Simulation summary

We ran DFT (r2SCAN) on orthorhombic Sc$_{6}$ZnS$_{4}$ (Cmcm) and found that its electronic density of states at the Fermi level N(E$_{F}$) is 0.59 per eV per atom.
We ran r²SCAN+rVV10 on monoclinic Y$_{6}$Si$_{2}$Te$_{3}$Se (C2/m) and found that its electronic density of states at the Fermi level N(E$_{F}$) is 0.35 per eV per atom.
We ran DFT (r2SCAN) on Dy7Ir2Te2 (Imm2) and found that its electronic density of states at the Fermi level N(E$_{F}$) is 0.59 per eV per atom.
When tetragonal GaAu$_{5}$Ba$_{2}$ (I4mm) is calculated with DFT (r2SCAN), the electronic density of states at the Fermi level N(E$_{F}$) is 0.38 per eV per atom.
When orthorhombic Ta$_{3}$NaN$_{5}$ (Cmcm) is calculated with DFT (r2SCAN), the electronic density of states at the Fermi level N(E$_{F}$) is 0.26 per eV per atom.
We ran DFT (r2SCAN) on cubic AlCr$_{4}$Ta (F-43m) and found that its electronic density of states at the Fermi level N(E$_{F}$) is 0.41 per eV per atom.
When tetragonal Sn$_{7}$ZnBa$_{2}$ (P-4m2) is calculated with DFT (r2SCAN), the electronic density of states at the Fermi level N(E$_{F}$) is 0.39 per eV per atom.
We ran DFT (r2SCAN) on monoclinic Fe$_{2}$NiSe$_{4}$ (Cm) and found that its electronic density of states at the Fermi level N(E$_{F}$) is 0.45 per eV per atom.
When tetragonal AlGa$_{4}$Zn$_{3}$La$_{2}$ (P-4m2) is calculated with DFT (r2SCAN), the electronic density of states at the Fermi level N(E$_{F}$) is 0.26 per eV per atom.
We ran r²SCAN+rVV10 on tetragonal ZnSrSb$_{2}$ (I4/mmm) and found that its electronic density of states at the Fermi level N(E$_{F}$) is 0.13 per eV per atom.
When monoclinic Pd$_{3}$ZrSc (C2/m) is calculated with DFT (r2SCAN), the electronic density of states at the Fermi level N(E$_{F}$) is 0.49 per eV per atom.
We ran DFT (r2SCAN) on tetragonal In$_{4}$AuAg (P4/mmm) and found that its electronic density of states at the Fermi level N(E$_{F}$) is 0.32 per eV per atom.
We ran DFT (r2SCAN) on orthorhombic Y$_{4}$SnCBi (Cmcm) and found that its electronic density of states at the Fermi level N(E$_{F}$) is 0.58 per eV per atom.
We ran DFT (r2SCAN) on tetragonal AgPt$_{5}$Fe$_{4}$ (P4/mmm) and found that its electronic density of states at the Fermi level N(E$_{F}$) is 0.63 per eV per atom.
We ran DFT (r2SCAN) on ScZrCu3 (C2/m) and found that its electronic density of states at the Fermi level N(E$_{F}$) is 0.46 per eV per atom.
When cubic CuPdYLa (F-43m) is calculated with DFT (r2SCAN), the electronic density of states at the Fermi level N(E$_{F}$) is 0.75 per eV per atom.
When hexagonal SnPt$_{2}$Ce (P6$_{3}$/mmc) is calculated with DFT (r2SCAN), the electronic density of states at the Fermi level N(E$_{F}$) is 1.08 per eV per atom.
When orthorhombic Ni$_{7}$Pr$_{2}$P$_{4}$ (Pmn2$_{1}$) is calculated with DFT (r2SCAN), the electronic density of states at the Fermi level N(E$_{F}$) is 0.53 per eV per atom.
When tetragonal Zn$_{2}$Pt$_{9}$Ni (P4/mmm) is calculated with DFT (r2SCAN), the electronic density of states at the Fermi level N(E$_{F}$) is 0.87 per eV per atom.
We ran DFT (r2SCAN) on cubic CrMo$_{2}$V (Fm-3m) and found that its electronic density of states at the Fermi level N(E$_{F}$) is 0.55 per eV per atom.
When tetragonal Ca$_{4}$SiP (P4/mmm) is calculated with DFT (r2SCAN), the electronic density of states at the Fermi level N(E$_{F}$) is 0.42 per eV per atom.
When monoclinic ZnNi$_{2}$Ca$_{2}$ (C2/c) is calculated with DFT (r2SCAN), the electronic density of states at the Fermi level N(E$_{F}$) is 0.47 per eV per atom.
We ran DFT (r2SCAN) on tetragonal IrNi$_{3}$La$_{2}$Si$_{4}$ (P4mm) and found that its electronic density of states at the Fermi level N(E$_{F}$) is 0.58 per eV per atom.
We ran DFT (r2SCAN) on orthorhombic In$_{2}$ZnPt$_{2}$RhZr$_{3}$ (Amm2) and found that its electronic density of states at the Fermi level N(E$_{F}$) is 0.60 per eV per atom.
We ran DFT (r2SCAN) on tetragonal Co$_{2}$SrC$_{2}$ (I4/mmm) and found that its electronic density of states at the Fermi level N(E$_{F}$) is 0.23 per eV per atom.
When orthorhombic Sn$_{6}$MgSr (Amm2) is calculated with DFT (r2SCAN), the electronic density of states at the Fermi level N(E$_{F}$) is 0.42 per eV per atom.
We ran DFT (r2SCAN) on LaFe2GeN (Cmcm) and found that its electronic density of states at the Fermi level N(E$_{F}$) is 0.066 per eV per atom.
We ran DFT (r2SCAN) on BaMg4Ge3 (P4/mmm) and found that its electronic density of states at the Fermi level N(E$_{F}$) is 0.072 per eV per atom.
We ran DFT (r2SCAN) on Ta2FeRh (P4/mmm) and found that its electronic density of states at the Fermi level N(E$_{F}$) is 1.01 per eV per atom.
We ran DFT (r2SCAN) on orthorhombic CaSrSi$_{3}$ (Cmcm) and found that its electronic density of states at the Fermi level N(E$_{F}$) is 0.38 per eV per atom.
We ran DFT (r2SCAN) on hexagonal CrSr$_{3}$N$_{3}$ (P6$_{3}$/m) and found that its electronic density of states at the Fermi level N(E$_{F}$) is 0.12 per eV per atom.
When hexagonal Fe$_{3}$Mo$_{4}$ (P6/mmm) is calculated with DFT (r2SCAN), the electronic density of states at the Fermi level N(E$_{F}$) is 0.95 per eV per atom.